{"compound": "CdCl2(0001) on ZnO(0001)A", "method": "r²SCAN+rVV10 with HSE06 band edges", "valence band offset Ev(CdCl2) − Ev(ZnO) [eV]": -1.80, "conduction band offset Ec(CdCl2) − Ec(ZnO) [eV]": 0.538}
{"compound": "GaSb(110) on Rb2PtS2(011), fit 2", "method": "r²SCAN+rVV10 with HSE06 band edges", "valence band offset Ev(GaSb) − Ev(Rb2PtS2) [eV]": -0.0138, "conduction band offset Ec(GaSb) − Ec(Rb2PtS2) [eV]": -1.81}
{"compound": "Pnma ThS2(001) on I-42m Ag2ZnSnS4(110)", "method": "r²SCAN+rVV10 with HSE06 band edges", "valence band offset Ev(ThS2) − Ev(Ag2ZnSnS4) [eV]": 0.139, "conduction band offset Ec(ThS2) − Ec(Ag2ZnSnS4) [eV]": 0.462}
{"compound": "Gd2O3(110) on Bi4Ge3O12(110)", "method": "r²SCAN+rVV10 with HSE06 band edges", "remark": "4f levels left out", "valence band offset Ev(Gd2O3) − Ev(Bi4Ge3O12) [eV]": 0.164, "conduction band offset Ec(Gd2O3) − Ec(Bi4Ge3O12) [eV]": 0.973}
{"compound": "CaO(100) on P(010)", "method": "r²SCAN+rVV10 with HSE06 band edges", "valence band offset Ev(CaO) − Ev(P) [eV]": -0.937, "conduction band offset Ec(CaO) − Ec(P) [eV]": 3.98}
{"compound": "rhombohedral CuAlO2(01-12) on AgScO2(01-12)", "method": "r²SCAN+rVV10 with HSE06 band edges", "valence band offset Ev(CuAlO2) − Ev(AgScO2) [eV]": 0.825, "conduction band offset Ec(CuAlO2) − Ec(AgScO2) [eV]": 0.800}
{"compound": "ferroelectric orthorhombic ZrO2(100) on GeF2(100)", "method": "r²SCAN+rVV10 with HSE06 band edges", "valence band offset Ev(ZrO2) − Ev(GeF2) [eV]": -1.69, "conduction band offset Ec(ZrO2) − Ec(GeF2) [eV]": -1.33}
{"compound": "rhombohedral Al2O3(0001) on GaS(0001)", "method": "r²SCAN+rVV10 with HSE06 band edges", "valence band offset Ev(Al2O3) − Ev(GaS) [eV]": -1.02, "conduction band offset Ec(Al2O3) − Ec(GaS) [eV]": 4.90}
{"compound": "Bi4Ge3O12(100) on TiO2(112) [I41/amd]", "method": "r²SCAN+rVV10 with HSE06 band edges", "valence band offset Ev(Bi4Ge3O12) − Ev(TiO2) [eV]": 0.304, "conduction band offset Ec(Bi4Ge3O12) − Ec(TiO2) [eV]": 1.29}
{"compound": "Fm-3m MgO(100) on I4/mmm Sr4As2O(001)", "method": "r²SCAN+rVV10 with HSE06 band edges", "valence band offset Ev(MgO) − Ev(Sr4As2O) [eV]": -3.03, "conduction band offset Ec(MgO) − Ec(Sr4As2O) [eV]": 1.91}
{"compound": "F-43m BAs(110) on Pn-3m SiC2N4(110)", "method": "r²SCAN+rVV10 with HSE06 band edges", "valence band offset Ev(BAs) − Ev(SiC2N4) [eV]": 2.15, "conduction band offset Ec(BAs) − Ec(SiC2N4) [eV]": -1.66}
{"compound": "RbCl(100) on NaBr(100)", "method": "r²SCAN+rVV10 with HSE06 band edges", "valence band offset Ev(RbCl) − Ev(NaBr) [eV]": -0.612, "conduction band offset Ec(RbCl) − Ec(NaBr) [eV]": 0.343}
{"compound": "SrHfO3(001) on AlAs(110)", "method": "r²SCAN+rVV10 with HSE06 band edges", "valence band offset Ev(SrHfO3) − Ev(AlAs) [eV]": -3.21, "conduction band offset Ec(SrHfO3) − Ec(AlAs) [eV]": 0.557}
{"compound": "LiF(100) on HgCdTe2(001) [zincblende (100)]", "method": "r²SCAN+rVV10 with HSE06 band edges", "valence band offset Ev(LiF) − Ev(HgCdTe2) [eV]": -4.91, "conduction band offset Ec(LiF) − Ec(HgCdTe2) [eV]": 6.51}
{"compound": "Fm-3m NaBr(100) on Pnma Sr2Si(001)", "method": "r²SCAN+rVV10 with HSE06 band edges", "valence band offset Ev(NaBr) − Ev(Sr2Si) [eV]": -4.36, "conduction band offset Ec(NaBr) − Ec(Sr2Si) [eV]": 0.188}
{"compound": "cubic La2O3(110) on PbS(110)", "method": "r²SCAN+rVV10 with HSE06 band edges", "valence band offset Ev(La2O3) − Ev(PbS) [eV]": -2.25, "conduction band offset Ec(La2O3) − Ec(PbS) [eV]": 2.22}